First-principles data

- MgPbP2 (I-42d): HSE06 theoretical band gap 1.15 eV
- GaInAg4 (C2/m, #12), (2+2) SL: HSE06 theoretical band gap 0.00 eV
- TlCaSCl, freestanding sheet, bilayer, 180° twist, Tl on top of S: rev-vdW-DF2 theoretical band gap 0.80 eV
- 3R-NbS2 (R3m): r2SCAN+rVV10 theoretical band gap 0.00 eV; vs observed: NbS2 (2H, P63/mmc): band gap = 0 eV (a metal, no gap)